Relaxed structures from a DFT study of interstitial O near the interface of SiO2 on 4H-SiC(11-20)

They can include metastable forms and reference structures, such as a clean host or a free molecule. Learned potentials proposed many of the starting structures, and made any amorphous part.

A periodic cell (C160H8O115Si212, charge +1, net moment 1 μB), relaxed in HSE06:
495
Lattice="10.6618 10.0772 0 -10.6618 10.0772 0 0.455 0.5969 26.1351" pbc="T T T"
C -2.566 12.215 0.53
C 8.101 12.193 0.544
C -4.243 9.524 0.62
C 6.402 9.543 0.649
Si -7.863 10.227 0.632
Si 2.792 10.241 0.646
C -7.842 12.155 0.593
C 2.813 12.163 0.602
Si 4.552 5.199 0.737
C -6.116 7.084 0.665
C 4.546 7.087 0.687
C -0.62 7.232 0.747
Si -4.322 7.618 0.671
Si 6.324 7.663 0.731
Si -2.546 10.283 0.73
Si 8.11 10.296 0.739
Si 4.569 15.277 0.746
C -0.626 17.297 0.732
Si 1.015 2.641 0.778
C 0.931 4.538 0.79
C -4.33 4.599 0.834
Si -0.746 5.358 0.796
C -9.586 9.517 0.767
C 1.072 9.524 0.764
Si 1.016 12.721 0.78
Si -4.344 12.809 0.78
Si 6.329 12.806 0.795
C 0.933 14.614 0.787
C -4.331 14.677 0.822
Si -0.735 15.43 0.808
Si 1.166 7.679 0.908
Si 1.168 17.749 0.9
Si -1.644 2.733 2.149
Si 0.125 0.176 2.238
C 3.68 4.554 2.249
C -3.395 7.113 2.229
C 7.267 7.112 2.249
Si -1.62 7.775 2.243
C -6.989 9.62 2.201
C 3.667 9.624 2.211
C -1.65 9.668 2.237
C 9.013 9.66 2.241
Si -5.216 10.222 2.17
Si 5.438 10.242 2.187
Si 0.123 10.254 2.238
Si -6.975 12.746 2.191
Si -1.638 12.819 2.163
Si 3.691 12.753 2.203
Si -1.617 17.854 2.244
C 0.116 2.059 2.269
C -1.638 4.626 2.277
Si -3.415 5.228 2.322
Si 1.903 5.166 2.3
Si -6.945 7.716 2.256
Si 3.708 7.721 2.274
C -5.205 12.116 2.252
C 0.113 12.139 2.268
C 5.452 12.124 2.278
C 3.681 14.635 2.258
C -1.639 14.706 2.28
Si 1.911 15.245 2.303
Si -3.415 15.309 2.336
C 1.977 7.037 2.385
C 1.979 17.113 2.378
C -4.308 9.62 3.728
C 6.353 9.621 3.735
C -7.871 12.139 3.742
C 2.786 12.141 3.748
C -2.535 12.169 3.72
C 8.129 12.169 3.725
Si 1.008 2.683 3.801
C -4.315 4.577 3.822
C 1.013 4.564 3.825
Si -0.755 5.217 3.814
Si 4.57 5.204 3.793
C -6.052 7.103 3.778
C -0.75 7.12 3.787
C 4.609 7.103 3.786
Si -4.285 7.734 3.772
Si 1.03 7.724 3.836
Si 6.374 7.739 3.787
C -9.635 9.613 3.77
C 1.022 9.614 3.771
Si -7.863 10.247 3.755
Si -2.54 10.275 3.768
Si 2.794 10.25 3.762
Si 8.124 10.277 3.77
Si -4.317 12.76 3.787
Si 1.009 12.762 3.805
Si 6.347 12.766 3.796
C -4.321 14.65 3.817
C 1.013 14.642 3.824
Si -0.75 15.298 3.82
Si 4.576 15.281 3.795
C -0.746 17.196 3.785
Si 1.036 17.801 3.832
Si 0.132 0.17 5.314
C 0.126 2.06 5.328
Si -1.647 2.696 5.296
C -1.645 4.583 5.334
C 3.683 4.574 5.32
Si -3.42 5.212 5.343
Si 1.91 5.205 5.346
C -3.409 7.108 5.312
C 7.254 7.105 5.314
Si -6.963 7.726 5.312
Si -1.641 7.736 5.322
Si 3.695 7.727 5.317
C -6.975 9.615 5.293
C -1.652 9.628 5.301
C 3.685 9.616 5.296
C 9.012 9.627 5.301
Si -5.202 10.245 5.289
Si 0.128 10.248 5.315
Si 5.46 10.249 5.292
C -5.203 12.137 5.312
C 0.122 12.138 5.327
C 5.459 12.14 5.321
Si -6.982 12.762 5.296
Si -1.648 12.773 5.297
Si 3.682 12.764 5.3
C -1.647 14.66 5.332
C 3.686 14.653 5.323
Si -3.422 15.288 5.342
Si 1.913 15.283 5.346
C 1.923 17.178 5.349
Si -1.638 17.815 5.32
C 1.92 7.101 5.353
C -6.076 7.102 6.841
C 4.585 7.101 6.841
Si -4.303 7.728 6.845
Si 6.358 7.729 6.844
C -9.642 9.616 6.849
C -4.313 9.617 6.829
C 1.017 9.617 6.85
C 6.35 9.617 6.828
Si -7.865 10.245 6.838
Si 2.794 10.247 6.839
Si -2.538 10.25 6.842
Si 8.125 10.252 6.841
C -7.869 12.139 6.831
C -2.54 12.144 6.832
C 2.791 12.14 6.832
C 8.124 12.145 6.836
C -0.745 17.184 6.848
Si 1.015 2.687 6.865
C -4.309 4.578 6.867
C 1.021 4.575 6.873
Si -0.752 5.211 6.865
Si 4.576 5.206 6.856
C -0.749 7.107 6.853
Si 1.026 7.729 6.874
Si -4.317 12.763 6.854
Si 1.015 12.765 6.865
Si 6.348 12.766 6.857
C -4.313 14.652 6.862
C 1.021 14.653 6.871
Si -0.752 15.288 6.863
Si 4.579 15.285 6.858
Si 1.03 17.805 6.871
C 0.125 2.065 8.403
Si -1.649 2.69 8.384
C -1.641 4.578 8.391
C 3.687 4.572 8.387
Si -3.415 5.209 8.396
Si 1.914 5.206 8.406
C -3.41 7.104 8.377
C 1.918 7.102 8.398
C 7.253 7.101 8.367
Si -6.965 7.724 8.375
Si -1.638 7.729 8.388
Si 3.693 7.724 8.373
C -6.978 9.612 8.373
C -1.65 9.618 8.376
C 3.682 9.613 8.37
C 9.014 9.618 8.373
Si -5.204 10.244 8.375
Si 0.125 10.249 8.39
Si 5.458 10.247 8.37
C -5.206 12.138 8.386
C 0.123 12.142 8.401
C 5.456 12.141 8.388
Si -6.983 12.761 8.374
Si -1.651 12.766 8.381
Si 3.68 12.763 8.373
C -1.642 14.654 8.386
C 3.69 14.651 8.389
Si -3.417 15.284 8.391
Si 1.917 15.284 8.403
C 1.922 17.179 8.395
Si -1.636 17.807 8.381
Si 0.128 20.326 8.389
Si 1.013 2.688 9.949
C -4.301 4.575 9.93
C 1.029 4.575 9.941
Si -0.745 5.207 9.922
Si 4.583 5.201 9.922
C -6.068 7.096 9.895
C -0.739 7.102 9.917
C 4.592 7.095 9.888
Si -4.295 7.726 9.911
Si 1.03 7.728 9.931
Si 6.366 7.726 9.895
C -9.648 9.62 9.925
C -4.317 9.615 9.911
C 1.01 9.62 9.926
C 6.346 9.616 9.9
Si -7.871 10.241 9.914
Si -2.541 10.245 9.914
Si 2.787 10.242 9.909
Si 8.122 10.247 9.908
C -7.876 12.133 9.899
C -2.545 12.139 9.914
C 2.784 12.134 9.895
C 8.119 12.141 9.918
Si -4.32 12.761 9.93
Si 1.012 12.765 9.946
Si 6.344 12.765 9.93
C -4.304 14.649 9.922
C 1.029 14.652 9.937
Si -0.744 15.284 9.914
Si 4.586 15.28 9.924
C -0.735 17.179 9.906
Si 1.035 17.805 9.927
C -3.38 7.102 11.436
C 7.285 7.099 11.407
Si -6.955 7.71 11.424
Si 3.702 7.711 11.414
C -6.983 9.6 11.449
C -1.656 9.618 11.446
C 3.676 9.601 11.439
C 9.009 9.619 11.438
Si -5.219 10.247 11.448
Si 5.439 10.252 11.43
Si -6.995 12.753 11.429
Si 3.667 12.756 11.423
C -1.627 14.652 11.441
Si -3.404 15.28 11.447
Si -1.608 17.81 11.44
C 0.112 2.078 11.507
Si -1.658 2.689 11.457
C -1.626 4.576 11.452
C 3.695 4.558 11.456
Si -3.403 5.206 11.46
Si 1.93 5.207 11.476
C 1.929 7.101 11.457
Si -1.61 7.731 11.456
Si 0.117 10.255 11.469
C -5.219 12.139 11.469
C 5.442 12.142 11.464
C 0.109 12.154 11.502
Si -1.661 12.764 11.45
C 3.698 14.637 11.455
Si 1.932 15.284 11.471
C 1.934 17.178 11.452
Si 0.121 20.333 11.466
C -6.011 7.033 12.893
C 4.651 7.032 12.875
Si -4.277 7.735 12.947
Si 6.384 7.737 12.901
C 6.305 9.626 12.95
C -7.926 12.11 12.909
C 2.73 12.109 12.896
C -4.282 4.568 13.01
C 1.085 4.619 13.049
Si -0.71 5.226 12.967
Si 4.6 5.154 12.996
C -0.706 7.108 12.999
Si 1.075 7.739 13.01
C -4.356 9.625 12.979
C 0.997 9.614 13
Si -7.896 10.229 12.984
Si -2.576 10.22 12.98
Si 2.76 10.23 12.97
Si 8.084 10.224 12.967
C -2.578 12.117 12.977
C 8.084 12.121 12.986
Si -4.331 12.757 13.022
Si 6.331 12.763 13.016
C -4.283 14.64 12.998
C 1.084 14.694 13.039
Si 4.599 15.233 12.999
Si -0.706 15.304 12.951
C -0.699 17.186 12.976
Si 1.079 17.818 13.001
C 1.001 19.694 12.998
Si 1.018 2.72 13.059
Si 1.015 12.796 13.051
Si -1.685 2.724 14.437
C 7.272 7.156 14.422
Si -6.804 7.68 14.39
Si 3.86 7.685 14.367
C 8.988 9.551 14.445
Si -7.087 12.671 14.43
Si 3.566 12.671 14.414
Si -1.683 12.802 14.418
C -1.626 4.603 14.473
Si -3.377 5.296 14.49
C -3.399 7.155 14.494
C 2.083 7.205 14.534
Si -1.639 7.693 14.523
C -6.949 9.522 14.481
C 3.713 9.526 14.457
C -1.671 9.55 14.462
Si 0.04 10.206 14.507
Si 5.437 10.231 14.522
Si 10.696 10.213 14.496
C 5.353 12.119 14.529
C -1.622 14.682 14.453
Si -3.369 15.376 14.46
C 2.076 17.283 14.527
Si -1.633 17.773 14.49
C 0.061 2.033 14.585
C 3.734 4.497 14.593
Si 1.998 5.325 14.597
Si -5.217 10.218 14.568
C -5.299 12.116 14.553
C 0.062 12.106 14.579
C 3.725 14.57 14.583
Si 1.993 15.401 14.589
H 8.495 9.924 15.349
H -2.167 9.928 15.364
H -7.775 12.158 15.631
H 2.883 12.153 15.616
O -5.905 7.264 15.725
O 4.778 7.279 15.694
O -4.234 5.003 15.85
O 0.965 5.059 15.823
O -0.961 6.912 15.847
Si 6.312 7.845 15.85
O -7.607 9.477 15.788
O -4.462 9.462 15.82
O 3.074 9.49 15.772
O 6.205 9.487 15.768
O -5.164 12.766 15.845
O 5.491 12.751 15.828
O -4.215 15.096 15.828
O 0.959 15.134 15.813
O -0.965 16.992 15.815
O 0.556 19.538 15.848
Si -0.644 5.303 15.908
O 0.573 9.448 15.857
O -2.211 12.412 15.936
Si -0.647 15.386 15.891
O 0.341 2.427 15.972
Si -4.37 7.818 15.959
Si 1.813 8.412 15.966
O 8.463 12.406 15.961
O 0.334 12.505 15.965
Si 4.996 14.332 15.975
Si -5.644 14.35 15.979
Si 1.781 18.486 15.955
Si -0.965 2.793 16.934
Si -0.982 12.877 16.911
O -1.048 4.41 17.212
O 7.067 7.535 17.24
O -1.059 14.49 17.189
O -3.731 7.487 17.418
O 1.768 7.651 17.386
O 4.38 14.594 17.431
O 1.649 17.712 17.357
O 4.453 4.572 17.452
O -0.957 2.048 18.335
O -1 12.124 18.304
Si 7.307 8.08 18.723
Si -3.502 8.103 18.907
O 8.675 8.897 18.929
Si 1.789 7.839 18.989
O -2.053 8.836 18.974
Si 4.581 14.248 18.985
Si -6.033 14.345 19.016
Si 1.748 17.811 18.96
O -7.341 7.999 19.225
O 5.972 8.843 19.168
O -4.799 9.041 19.158
O 3.326 8.201 19.322
O 0.624 8.902 19.348
O 4 12.785 19.29
O -2.169 16.161 19.302
O -6.603 12.892 19.35
O 6.142 14.288 19.367
O -4.481 14.403 19.452
O 0.656 18.901 19.467
O -6.93 10.413 19.605
O 1.45 16.452 19.796
O -3.23 16.821 19.75
Si -1.292 2.084 19.91
O 3.82 5.351 19.875
O 1.508 6.528 19.907
Si -6.251 8.997 19.857
Si -1.314 12.167 19.878
O 3.802 15.312 19.89
Si 4.599 8.891 20.008
Si -0.83 9.184 19.993
Si -0.814 19.25 20.032
O -3.481 7.059 20.13
O 4.154 10.406 20.109
O 1.745 1.97 20.246
Si -7.33 11.794 20.249
O -2.849 12.526 20.183
O 7.829 12.5 20.187
O 1.805 11.872 20.33
O -0.975 10.716 20.436
Si 3.419 11.777 20.386
O 9.75 10.711 20.474
O -0.443 3.19 20.719
O -0.392 13.221 20.668
Si -3.751 13.732 20.718
Si 6.937 13.746 20.666
Si 2.555 5.684 20.815
Si 2.511 15.697 20.767
Si 1.035 2.966 21.299
O -2.89 4.881 21.313
Si 1.063 12.952 21.292
O 1.812 4.374 21.362
O 4.957 8.219 21.427
O -0.926 8.409 21.399
O -6.082 8.625 21.42
O 1.814 14.376 21.363
O -1.112 18.424 21.385
Si -3.485 6.352 21.58
O -2.867 14.765 21.609
O -6.941 11.798 21.817
O -4.863 13.272 21.778
O 5.923 13.302 21.816
O 3.697 12.096 21.941
O 3.034 16.625 21.996
O 3.164 6.455 22.112
O -4.997 6.348 22.169
Si -6.261 7.337 22.381
Si 4.556 7.148 22.554
O 5.758 6.051 22.731
O -2.575 7.045 22.725
Si -5.684 12.244 22.694
O 1.04 2.318 22.792
Si -1.67 8.374 22.821
Si 5.053 12.35 22.752
O 0.981 12.353 22.808
Si -3.358 15.704 22.785
Si -1.7 18.401 22.874
O -4.762 10.983 23.029
O 5.862 10.996 23.044
O -2.41 16.954 23.012
O -2.626 9.636 23.148
O 7.899 9.487 23.2
O -6.288 7.866 23.908
O -0.483 18.447 23.945
O 4.416 7.912 23.958
O -0.536 8.293 23.98
Si 7.159 10.708 23.968
Si -3.462 10.754 23.951
O 8.063 12.06 23.969
O -2.645 12.186 23.953
O -6.142 12.978 24.047
O -0.625 13.869 24.04
O -0.638 3.735 24.057
O 4.636 13.05 24.128
Si 0.854 3.133 24.172
Si 0.874 13.213 24.16
O 2.246 14.076 24.34
O -3.089 14.864 24.293
O 2.214 4.03 24.362
O -3.069 4.541 24.466
Si -2.029 3.275 24.771
Si -1.95 13.354 24.803
Si 3.624 3.666 25.138
Si 3.649 13.761 25.161
Si -6.712 8.34 25.381
Si 3.954 8.367 25.42
Si -0.362 8.992 25.418
O -4.167 10.502 25.411
O 6.457 10.46 25.432
Si -0.355 19.084 25.416
O 4.324 5.088 25.546
Si -2.891 5.78 25.527
O -3.214 7.404 25.483
O 7.472 7.473 25.543
O -6.793 9.979 25.493
O 3.862 10 25.509
O -1.509 10.145 25.528
O 0.763 2.458 25.645
O 0.961 9.97 25.556
O 9.129 10.109 25.554
O 0.73 12.566 25.641
O 4.285 15.201 25.575
Si -2.884 15.959 25.61
O 0.962 20.055 25.563
O -1.282 5.644 25.692
O 2.47 7.755 25.728
H -4.619 13.017 25.703
O -1.304 15.659 25.714
O 2.459 17.825 25.714
H 6.018 12.955 25.772
H 1.909 5.534 26.054
H 1.914 15.613 26.054

A periodic cell (C160H8O115Si212), relaxed in HSE06:
495
Lattice="10.6618 10.0772 0 -10.6618 10.0772 0 0.455 0.5969 26.1351" pbc="T T T"
C -2.549 12.191 0.545
C 8.111 12.191 0.543
C -4.242 9.521 0.618
C 6.424 9.515 0.613
Si -7.853 10.224 0.633
Si 2.807 10.222 0.631
C -7.827 12.148 0.593
C 2.835 12.145 0.596
Si 4.577 5.185 0.737
C -6.104 7.07 0.672
C 4.556 7.072 0.665
Si -4.313 7.619 0.675
Si 6.349 7.616 0.671
Si -2.539 10.286 0.732
Si 8.124 10.287 0.73
Si 4.58 15.258 0.736
Si 1.031 2.63 0.776
C 0.941 4.526 0.792
C -4.318 4.593 0.838
Si -0.733 5.349 0.805
C -0.606 7.218 0.756
C -9.574 9.51 0.764
C 1.085 9.51 0.761
Si 1.033 12.707 0.777
Si -4.324 12.801 0.783
Si 6.338 12.801 0.783
C 0.942 14.604 0.794
C -4.32 14.67 0.836
Si -0.732 15.426 0.808
C -0.602 17.295 0.763
Si 1.18 7.666 0.904
Si 1.185 17.743 0.907
Si -1.636 2.726 2.15
Si 0.132 0.168 2.234
C -3.386 7.106 2.232
C 7.276 7.105 2.23
Si -1.61 7.769 2.246
C -6.982 9.611 2.204
C 3.68 9.611 2.202
C -1.642 9.655 2.242
C 9.02 9.656 2.242
Si -5.208 10.222 2.168
Si 0.132 10.245 2.232
Si 5.454 10.221 2.163
Si -6.959 12.74 2.193
Si 3.703 12.738 2.194
Si -1.635 12.803 2.151
Si -1.609 17.846 2.249
C 0.125 2.052 2.268
C 3.689 4.547 2.252
C -1.629 4.617 2.284
Si -3.406 5.222 2.324
Si 1.917 5.157 2.3
Si -6.936 7.708 2.261
Si 3.725 7.708 2.256
C -5.195 12.11 2.267
C 0.125 12.129 2.268
C 5.467 12.109 2.266
C 3.69 14.623 2.252
C -1.629 14.694 2.286
Si 1.918 15.234 2.301
Si -3.406 15.298 2.323
C 1.99 7.027 2.384
C 1.992 17.104 2.387
C -4.301 9.614 3.73
C 6.36 9.613 3.727
C -7.865 12.133 3.744
C 2.797 12.132 3.745
C -2.525 12.163 3.728
C 8.137 12.163 3.727
Si 1.016 2.677 3.8
C -4.309 4.569 3.823
C 1.02 4.558 3.827
Si -0.746 5.211 3.817
Si 4.582 5.196 3.789
C -6.044 7.096 3.784
C -0.741 7.112 3.792
C 4.617 7.096 3.78
Si -4.278 7.73 3.773
Si 1.04 7.717 3.831
Si 6.384 7.729 3.77
C -9.63 9.606 3.771
C 1.032 9.606 3.77
Si -7.858 10.241 3.754
Si 2.804 10.241 3.752
Si -2.532 10.27 3.767
Si 8.13 10.27 3.767
Si -4.307 12.756 3.789
Si 1.016 12.754 3.8
Si 6.355 12.756 3.789
C -4.309 14.646 3.823
C 1.021 14.635 3.828
Si -0.746 15.288 3.819
Si 4.582 15.273 3.791
C -0.741 17.189 3.795
Si 1.041 17.794 3.833
Si 0.135 0.166 5.312
C 0.129 2.056 5.328
Si -1.643 2.691 5.296
C -1.641 4.578 5.337
C 3.69 4.571 5.321
Si -3.416 5.206 5.343
Si 1.916 5.201 5.344
C -3.404 7.103 5.316
C 7.258 7.103 5.314
Si -6.959 7.722 5.314
Si -1.635 7.732 5.322
Si 3.703 7.722 5.31
C -6.971 9.611 5.295
C -1.646 9.623 5.304
C 3.691 9.611 5.294
C 9.015 9.623 5.305
Si -5.196 10.242 5.287
Si 0.135 10.244 5.311
Si 5.466 10.242 5.285
C -5.197 12.135 5.318
C 0.13 12.134 5.329
C 5.465 12.135 5.318
Si -6.975 12.758 5.294
Si -1.643 12.769 5.297
Si 3.687 12.758 5.295
C 3.69 14.648 5.323
C -1.641 14.656 5.339
Si -3.416 15.284 5.342
Si 1.917 15.278 5.346
Si -1.635 17.81 5.323
C 1.926 7.097 5.353
C 1.927 17.174 5.356
C -6.074 7.099 6.846
C 4.588 7.1 6.842
Si -4.301 7.727 6.846
Si 6.361 7.727 6.844
C -4.31 9.615 6.831
C 6.352 9.616 6.831
Si -7.863 10.244 6.836
Si -2.534 10.25 6.841
Si 2.798 10.244 6.836
Si 8.127 10.25 6.842
C -7.867 12.138 6.832
C -2.536 12.143 6.838
C 2.795 12.138 6.834
C 8.125 12.143 6.838
Si 1.018 2.685 6.863
C -4.308 4.575 6.87
C 1.023 4.574 6.874
Si -0.75 5.209 6.865
Si 4.58 5.205 6.855
C -0.745 7.106 6.856
Si 1.03 7.727 6.871
C -9.641 9.615 6.852
C 1.021 9.615 6.85
Si -4.313 12.763 6.855
Si 1.018 12.763 6.865
Si 6.349 12.763 6.856
C -4.308 14.652 6.869
C 1.024 14.651 6.876
Si -0.749 15.287 6.866
Si 4.58 15.282 6.858
C -0.745 17.183 6.858
Si 1.031 17.804 6.874
C 0.124 2.065 8.403
Si -1.651 2.69 8.384
C -1.642 4.578 8.392
C 3.689 4.574 8.388
Si -3.417 5.209 8.398
Si 1.915 5.207 8.404
C -3.411 7.104 8.381
C 1.92 7.103 8.399
C 7.252 7.104 8.379
Si -6.967 7.725 8.377
Si -1.638 7.73 8.387
Si 3.695 7.725 8.372
C -6.978 9.613 8.374
C -1.649 9.62 8.378
C 3.683 9.614 8.374
C 9.013 9.619 8.38
Si -5.203 10.246 8.373
Si 5.458 10.246 8.373
Si 10.789 10.249 8.389
Si 0.127 10.25 8.388
C -5.205 12.14 8.39
C 0.125 12.144 8.405
C 5.456 12.141 8.391
Si -6.982 12.763 8.372
Si -1.65 12.768 8.384
Si 3.68 12.763 8.374
C -1.641 14.656 8.394
C 3.689 14.652 8.393
Si -3.416 15.287 8.396
Si 1.915 15.285 8.408
C 1.92 17.181 8.403
Si -1.637 17.808 8.389
Si 1.009 2.691 9.947
C -4.305 4.577 9.935
C 1.025 4.578 9.94
Si -0.749 5.21 9.921
Si 4.582 5.206 9.921
C -6.072 7.099 9.9
C -0.742 7.106 9.918
C 4.59 7.099 9.894
Si -4.298 7.729 9.913
Si 1.029 7.732 9.928
Si 6.364 7.73 9.91
C -9.652 9.623 9.929
C -4.318 9.619 9.912
C 1.01 9.624 9.927
C 6.342 9.619 9.912
Si -7.874 10.244 9.911
Si -2.542 10.25 9.913
Si 2.787 10.245 9.912
Si 8.119 10.249 9.914
C -7.879 12.136 9.896
C -2.546 12.145 9.921
C 2.783 12.137 9.9
C 8.115 12.144 9.92
Si -4.321 12.767 9.932
Si 1.01 12.769 9.949
Si 6.34 12.766 9.934
C -4.304 14.655 9.931
C 1.027 14.657 9.945
Si -0.747 15.289 9.923
Si 4.582 15.283 9.928
C -0.74 17.184 9.921
Si 1.03 17.809 9.934
C -3.386 7.107 11.44
C 7.277 7.108 11.437
Si -6.961 7.716 11.427
Si 3.698 7.716 11.418
C -6.987 9.606 11.446
C -1.659 9.626 11.446
C 3.671 9.607 11.449
C 9.001 9.626 11.449
Si -5.224 10.255 11.445
Si 5.436 10.255 11.446
Si -6.999 12.76 11.425
Si 3.662 12.761 11.431
C 0.104 2.083 11.505
Si -1.666 2.694 11.458
C -1.634 4.581 11.451
C 3.691 4.565 11.452
Si -3.411 5.21 11.464
Si 1.924 5.213 11.471
C 1.924 7.107 11.454
Si -1.617 7.738 11.453
Si 0.114 10.263 11.467
Si 10.776 10.261 11.469
C -5.223 12.146 11.472
C 5.438 12.147 11.475
C 0.106 12.163 11.508
Si -1.664 12.773 11.459
C 3.691 14.643 11.464
C -1.631 14.66 11.453
Si -3.408 15.288 11.46
Si 1.926 15.292 11.48
C 1.926 17.185 11.464
Si -1.615 17.816 11.456
C -6.017 7.04 12.897
C 4.642 7.039 12.883
Si -4.283 7.744 12.95
Si 6.375 7.744 12.942
C -7.937 12.116 12.9
C 2.726 12.118 12.908
C -4.291 4.575 13.019
C 1.072 4.625 13.04
Si -0.721 5.235 12.963
Si 4.591 5.162 12.992
C -0.716 7.117 12.994
Si 1.063 7.748 13.001
C -4.359 9.634 12.975
C 0.989 9.625 12.999
C 6.296 9.634 12.976
Si -7.902 10.238 12.975
Si -2.582 10.232 12.976
Si 2.754 10.238 12.981
Si 8.075 10.232 12.979
C -2.583 12.129 12.989
C 8.076 12.129 12.988
Si -4.338 12.769 13.025
Si 6.322 12.768 13.03
C -4.29 14.652 13.01
Si 4.591 15.24 13.009
Si -0.718 15.315 12.967
C -0.713 17.197 13
Si 1.069 17.829 13.015
C 0.993 19.704 13.002
Si 1.008 2.728 13.054
Si 1.009 12.808 13.059
C 1.076 14.708 13.053
Si -1.693 2.738 14.435
Si -6.807 7.696 14.391
Si 3.837 7.687 14.371
Si -7.1 12.678 14.418
Si 3.56 12.679 14.43
Si -1.691 12.816 14.437
C -1.636 4.617 14.47
Si -3.388 5.308 14.497
C -3.409 7.169 14.502
C 2.06 7.21 14.518
C 7.249 7.167 14.492
Si -1.648 7.706 14.518
C -6.947 9.539 14.465
C 3.697 9.528 14.475
C -1.681 9.563 14.456
C 8.978 9.566 14.46
Si 0.027 10.225 14.501
Si 10.687 10.227 14.501
C -5.312 12.128 14.548
C -1.634 14.696 14.473
Si -3.387 15.384 14.488
C 2.072 17.303 14.543
Si -1.652 17.788 14.52
C 0.052 2.047 14.584
C 3.715 4.503 14.569
Si 1.983 5.33 14.583
Si -5.219 10.233 14.557
Si 5.428 10.227 14.56
C 0.054 12.124 14.586
C 5.347 12.124 14.554
C 3.716 14.582 14.598
Si 1.986 15.419 14.603
H -2.176 9.941 15.358
H 8.486 9.942 15.365
H -7.791 12.172 15.619
H 2.871 12.16 15.628
O -5.912 7.288 15.731
O 4.727 7.262 15.702
O 0.954 5.063 15.811
O -0.969 6.926 15.84
O -7.601 9.523 15.77
O -4.469 9.485 15.816
O 0.552 9.47 15.849
O 3.045 9.474 15.786
O 6.176 9.467 15.81
O -5.191 12.777 15.841
O -4.248 15.097 15.846
O 0.951 15.161 15.827
O -0.976 17.013 15.843
O -4.245 5.019 15.859
Si -0.652 5.318 15.901
Si 6.254 7.822 15.942
O 5.475 12.769 15.85
Si -0.657 15.409 15.907
O 0.558 19.561 15.852
O 0.328 2.442 15.971
Si -4.378 7.843 15.969
Si 1.767 8.407 15.95
O -2.205 12.426 15.962
O 8.45 12.426 15.957
O 0.334 12.529 15.97
Si -5.687 14.361 15.967
Si 4.983 14.352 15.998
Si 1.797 18.531 15.961
Si -0.98 2.814 16.932
Si -0.972 12.905 16.931
O -1.062 4.433 17.204
O -1.069 14.52 17.206
O 1.62 7.608 17.338
O 4.324 4.583 17.4
O -3.754 7.531 17.437
O 6.818 7.493 17.428
O 1.732 17.811 17.393
O 4.372 14.631 17.459
O -0.969 2.085 18.335
O -0.95 12.186 18.34
O 8.084 9.439 18.82
O -1.301 18.846 18.775
Si 1.642 7.741 18.944
Si -3.472 8.146 18.92
Si 6.922 8.263 18.852
O -2.02 8.858 18.964
Si 4.593 14.218 18.999
Si -6.15 14.314 18.956
Si 1.973 17.883 18.977
O 5.57 9.101 19.073
O -7.087 7.923 19.189
O -4.697 9.167 19.211
O 4.179 12.683 19.218
O -6.562 12.792 19.224
O 3.212 7.919 19.274
O 0.608 8.914 19.354
O 6.151 14.35 19.379
O -4.604 14.473 19.362
O 1.091 19.079 19.63
O -6.988 10.364 19.678
O 3.336 10.351 19.681
O 1.294 6.425 19.831
O 1.543 16.536 19.761
Si -1.294 2.11 19.91
O 3.609 5.198 19.853
Si -6.149 9.031 19.894
Si 4.189 9.027 19.883
Si -1.358 12.239 19.898
Si -0.832 9.24 20.008
O 3.705 15.11 19.99
O -3.465 7.08 20.129
O 7.214 7.3 20.101
O -2.904 12.623 20.093
Si -0.429 19.344 20.099
Si -7.31 11.809 20.238
Si 3.283 11.832 20.236
O 1.764 12.348 20.225
O 7.819 12.493 20.202
O 1.78 2.07 20.258
O -1.003 10.776 20.437
O 9.866 10.774 20.473
Si -3.785 13.864 20.616
O -0.458 3.226 20.718
Si 6.922 13.744 20.67
Si 2.4 5.694 20.786
O -0.53 13.311 20.765
Si 2.489 15.754 20.82
O -2.92 15.081 21.208
Si 1.009 2.999 21.331
O -2.888 4.865 21.317
Si 0.958 13.172 21.346
O -0.922 8.467 21.411
O 4.489 8.718 21.436
O -0.762 18.548 21.448
O 1.696 4.442 21.499
O -5.979 8.668 21.456
O 1.594 14.636 21.544
Si -3.478 16.56 21.5
Si -3.452 6.348 21.573
O 3.767 11.85 21.772
O -6.856 11.909 21.778
O 5.863 13.307 21.785
O -4.772 13.397 21.787
O 3.017 6.615 21.972
O 3.091 16.71 21.978
O 5.667 6.465 22.076
O -4.958 6.357 22.174
Si -6.195 7.374 22.398
Si 4.379 7.401 22.366
O -2.527 17.167 22.649
O -2.514 7.008 22.709
Si -5.597 12.343 22.669
Si 5.028 12.27 22.672
O 1.023 2.293 22.799
Si -1.66 8.368 22.833
O 1.026 12.413 22.786
Si -1.608 18.477 22.814
O 5.925 10.988 23.009
O -4.709 11.056 23.001
O 8.066 9.63 23.129
O -2.668 9.575 23.167
O -6.241 7.871 23.93
O 4.384 7.864 23.911
Si 7.224 10.746 23.939
O -0.52 8.282 23.984
Si -3.441 10.755 23.951
O -2.533 12.099 23.968
O 8.088 12.116 23.964
O -6.104 13.009 24.038
O 4.533 12.958 24.036
O -0.522 18.338 24.009
O -0.605 3.767 24.074
O -0.598 13.861 24.083
Si 0.872 3.124 24.178
Si 0.878 13.218 24.181
O 2.235 4.009 24.366
O 2.244 14.097 24.372
O -3.054 4.561 24.464
O -3.048 14.634 24.46
Si -2 3.309 24.778
Si -1.99 13.385 24.782
Si 3.653 3.663 25.137
Si 3.66 13.727 25.137
Si -6.693 8.338 25.396
Si 3.961 8.336 25.386
Si -0.353 8.973 25.426
O -4.167 10.484 25.403
O 6.503 10.457 25.392
Si -0.351 19.049 25.437
Si -2.883 5.787 25.535
O -3.205 7.405 25.486
O 7.452 7.402 25.479
O -6.781 9.974 25.499
O 3.877 9.973 25.495
Si -2.884 15.862 25.534
O 0.773 2.442 25.648
O 4.324 5.089 25.556
O 0.972 9.947 25.555
O -1.506 10.104 25.552
O 9.162 10.109 25.551
O 0.78 12.522 25.644
O 4.342 15.151 25.551
O 0.976 20.021 25.559
O -1.275 5.639 25.707
O 2.474 7.736 25.722
O -1.278 15.72 25.713
O 2.481 17.813 25.724
H -4.637 12.965 25.75
H 6.023 12.961 25.751
H 1.919 5.523 26.057
H 1.921 15.6 26.058
